Computed values

Experimentally, CdSiAs2 (I-42d) has a band gap of 1.55 eV (chalcopyrite). chalcopyrite cadmium silicon arsenide was studied in PBEsol0, where its theoretical bandgap equals 1.99 eV.
Within HLE17, α-tungsten hexachloride (at 3 GPa) (remark: doubtful) is found to have an electron effective mass of 1.22 m_0.
Within DFT-HSE06, TiTaNiSi5 [P4/mmm, no. 123] is found to have a formation enthalpy of -0.13 eV per atom.
La2GaAl4Si [Amm2, no. 38] was studied in LAK (remark: doubtful), where its electronic density of states near the Fermi level (within about 0.2 eV) equals 0.262 states/eV per atom.